Computed values

At the MACE-MPA-0 (machine-learned potential) level, BiLu₂O₂ (I4/mmm, No. 139) shows a lowest q = 0 optical phonon frequency ν_opt (minus sign if imaginary) of 13.06 cm^-1.